- Sb4SSeTe4, 2D form, uniaxial strain of +2% parallel to the shortest primitive vector: PBEsol mean electron effective mass 0.11 electron masses
- SiSn (F-43m), +1.5% biaxial strain in the (111) plane, other dimensions held: HSE06 mean electron effective mass 0.14 electron masses
- Pb4S3Se (Pmm2, #25): r2SCAN+rVV10 mean electron effective mass 0.24 electron masses
- KAlBiH (P3m1, #156): PBEsol mean electron effective mass 0.06 electron masses
- KTlCdHfS4 (I222, #23): PBEsol mean electron effective mass 0.69 electron masses
- Ge2H6O2S (Cmcm, #63), -2.25% strain along [010], no Poisson relaxation: r2SCAN+D3(BJ) mean electron effective mass 0.76 electron masses
- HgO (P3_221, #154), +0.75% biaxial strain parallel to (10-10): HSE06+D3 mean electron effective mass 1.18 electron masses
- In4AlP3As2 (Imm2, #44): r2SCAN mean electron effective mass 0.08 electron masses
- Mg2CdZn2S5 (I-4m2, #119): PBEsol mean electron effective mass 0.20 electron masses
- InGaO3 (P6_1, #169), uniaxial [0001] strain of -2%: r2SCAN mean electron effective mass 0.33 electron masses
- MgCd3STe3 (R3m, #160): mBJ mean electron effective mass 0.23 electron masses
- Rb2Ge2Se5 (P2_1/c, #14): PBEsol mean electron effective mass 0.38 electron masses
- Zn4SSe3 (Pmm2): LDA mean electron effective mass 0.10 electron masses
- GeTeF6 (R-3), at 10 GPa: PBEsol mean electron effective mass 0.90 electron masses
- Lu3AlO6 (Cmc21): PBEsol mean electron effective mass 0.38 electron masses
- bismite (Bi2O3), +2% strain along [100], no Poisson relaxation: PBEsol mean electron effective mass 0.79 electron masses
- tetradymite-type Bi2Se2Te: rVV10 mean electron effective mass 0.11 electron masses
- gamma-SeO2, -1% biaxial strain parallel to (001): r2SCAN+D3(BJ) (remark: doubtful) mean electron effective mass 0.93 electron masses
- C22F14 (P2_1/c, #14), -2% biaxial strain parallel to (010): r2SCAN+rVV10 mean electron effective mass 1.91 electron masses
- BaYLiTe3 (Cmcm, #63): PBEsol mean electron effective mass 0.41 electron masses
- C4H5BrClN3 (P-1, #2), +4.5% biaxial strain parallel to (001): rVV10 (remark: doubtful) mean electron effective mass 3.35 electron masses
- C26H16O2 (P2_1/c, #14), pressurized to 0.5 GPa: rVV10 mean electron effective mass 1.23 electron masses
- C4H7BrINTe2 (Cc, #9): r2SCAN (remark: doubtful) mean electron effective mass 2.59 electron masses
- C7H7FO4 (P-1): rVV10 mean electron effective mass 3.92 electron masses